Calculated properties

monoclinic Sc4NiPt5 (space group C2/m); r2SCAN meta-GGA; unscreened intraband plasma energy 3.55 eV; lowest bare plasma energy over all polarisations 3.06 eV; lowest bulk plasmon energy 11.46 eV; Q_LSP (−ε′/ε″) at 633 nm 0.01; opaque-surface solar absorptance α_sol 42 %; luminous transmittance of a 10 nm thick film 24 %
orthorhombic YZr2As3 (space group Immm); r2SCAN meta-GGA; volume-normalized absorption cross section of a small nanosphere in water (400–700 nm) 13 μm²/μm³; volume-normalized absorption cross section of a small nanosphere in water (700–1350 nm) 13 μm²/μm³
LiTlCe2Br8 (space group P2/m); r²SCAN+U; shortest Li–Br bond length 2.73 Å; shortest Ce–Br bond length 2.87 Å; shortest Tl–Br bond length 3.22 Å
orthorhombic CsCF5 (space group Amm2); r2SCAN meta-GGA; average volume per atom 18 A^3/atom
C16H14O5 (space group P-1); HSE06 hybrid DFT; theoretical minimum vertical gap between the valence and conduction bands 2.61 eV; theoretical band gap including spin-orbit coupling 2.48 eV
triclinic AgFeBrCl3 (space group P1); r²SCAN+U+rVV10; net spin moment 0.0 μB/atom
monoclinic RbSO2F (space group P21/m); r2SCAN meta-GGA; second-order elastic constant C11 36.6 GPa; second-order elastic constant C12 19.5 GPa; second-order elastic constant C13 7.4 GPa; second-order elastic constant C22 32.5 GPa; second-order elastic constant C23 6.2 GPa; second-order elastic constant C33 30.5 GPa
tetragonal ordered LaMg0.2Zn0.8 (space group P4/mmm); r2SCAN meta-GGA; free-carrier plasma frequency 3.50 eV; square root of the mean-square Fermi velocity 3.75 ×10⁵ m/s; ρ0λ product 17.7 ×10⁻¹⁶ Ω m²; ωp,min 2.88 eV; plasma frequency along the direction where it is highest 3.78 eV; resistivity scaling figure of merit ρλ for the best axis 15.8 ×10⁻¹⁶ Ω m²
triclinic Cu2ZnSnSe3S (space group P1); HSE06 hybrid DFT; theoretical electronic band gap 0.9 eV; vs expt.: Cu2ZnSn(S0.25Se0.75)4 (alloy, kesterite, I-4): optical gap = 1.1 eV (film, solar cell absorber, S/(S+Se) ratio by EDS, external quantum efficiency)
orthorhombic Ca2In (space group Pnma); r2SCAN meta-GGA; Vzz(In) 12.1 ×10²¹ V/m²; asymmetry parameter η of the In EFG tensor 0.73; absolute value of the nuclear quadrupole coupling constant of indium 226 MHz; max. NQR freq. (In) 36.0 MHz
monoclinic PbWO4I (space group C2/m); r²SCAN+rVV10; per-atom electron population of the occupied Pb(6s) states 1.9; band center ε_6s − E_VBM of occupied Pb states -5.17 eV; per-atom electron population of the occupied Pb(6p) states 0.8; band center ε_6p − E_VBM of occupied Pb states -3.77 eV; per-atom electron population of the occupied W(5d) states 3.2; band center ε_5d − E_VBM of occupied W states -4.13 eV
triclinic La2W2O9; HSE06 hybrid DFT; theoretical electronic band gap 4.5 eV
monoclinic Na3CmI6 (space group C2); r²SCAN+rVV10 shifted to the HSE06 gap; photon energy at which the direct absorption coefficient reaches 1 μm⁻¹ 4.38 eV; theoretical energy difference ΔE (absorption onset minus band gap) 0.29 eV; photon energy at which the direct absorption coefficient reaches 10 μm⁻¹ 4.58 eV; direct-transition absorption coefficient α(589 nm) 0.00 per μm; maximum theoretical PV efficiency for a 0.5-micrometer-thick absorber (direct absorption only) 0.0 %
cubic La2AuZn (space group Fm-3m), Mössbauer hyperfine parameters of 197Au; r2SCAN meta-GGA; quadrupole splitting ΔEQ of Au 0.00 mm/s
monoclinic Pd2ScF8 (space group C2/m); r2SCAN meta-GGA; shortest Pd–F bond length 1.94 Å; shortest Sc–F bond length 2.01 Å
orthorhombic Ca3Mg2Pt3In (space group Amm2); r2SCAN meta-GGA; unscreened intraband plasma energy 4.25 eV; lowest bare plasma energy over all polarisations 3.82 eV; lowest bulk plasmon energy 10.29 eV; Q_LSP (−ε′/ε″) at 633 nm 0.58; opaque-surface solar absorptance α_sol 37 %; luminous transmittance of a 10 nm thick film 34 %
monoclinic K3HoBi2Se6 (space group C2/m); r²SCAN+rVV10; per-atom electron population of the occupied K(3p) states 6.0; band center ε_3p − E_VBM of occupied K states -13.25 eV; per-atom electron population of the occupied Ho(5d) states 1.8; per-atom electron population of the occupied Bi(6s) states 2.0; band center ε_6s − E_VBM of occupied Bi states -9.72 eV; per-atom electron population of the occupied Bi(6p) states 2.2
tetragonal Ba8As5Te (space group I-4); r²SCAN+rVV10; mean Bader basin volume V_Bader of Ba 29.2 Å^3; mean Bader basin volume V_Bader of As 43.8 Å^3; mean Bader basin volume V_Bader of Te 48.3 Å^3
orthorhombic K3TbSi3O8(OH)2 (space group Pnma); r²SCAN shifted to the HSE06 gap (remark: 4f levels left out); photon energy at which the direct absorption coefficient reaches 1 μm⁻¹ 7.09 eV; theoretical energy difference ΔE (absorption onset minus band gap) 0.59 eV; photon energy at which the direct absorption coefficient reaches 10 μm⁻¹ 8.20 eV; direct-transition absorption coefficient α(589 nm) 0.00 per μm; maximum theoretical PV efficiency for a 0.5-micrometer-thick absorber (direct absorption only) 0.0 %
cubic CaYIrPd (space group F-43m); r2SCAN meta-GGA; second-order elastic constant C11 139 GPa; second-order elastic constant C12 77.8 GPa; second-order elastic constant C44 40.1 GPa
tetragonal NaZnPO4 (space group I-4); r²SCAN shifted to the HSE06 gap; long-wavelength refractive index 1.54; electronic dielectric constant 2.37; refractive index at 589 nm 1.55; long-wavelength birefringence 0.011; refractive-index anisotropy at 589 nm 0.011; Abbe value 69
rhombohedral Tl2InCrCl6 (space group R-3); r²SCAN+U+rVV10; energy separation to the next valence band of the same spin 0.01 eV
rhombohedral MnHf(SO4)3 (space group R3c); r²SCAN+U; electron effective mass mn* (density of states) 7.0 m0; effective density of states at the conduction band edge at room temperature 4.7e+20 cm^-3; energy separation to the next conduction band of the same spin 0.00 eV; mh* (DOS) 28 m0; effective density of states for holes at room temperature 3.8e+21 cm^-3; energy separation to the next valence band of the same spin 0.00 eV
tetragonal Sr5Mg4Ga4 (space group I4/m); r2SCAN meta-GGA; mean Bader basin volume V_Bader of Sr 24.5 Å^3; mean Bader basin volume V_Bader of Mg 12.0 Å^3; mean Bader basin volume V_Bader of Ga 50.6 Å^3